DFT (r2SCAN) gives Nb4Ir4Sr7NaO24 (R3, #146) a volume per atom of 12 Å^3/atom.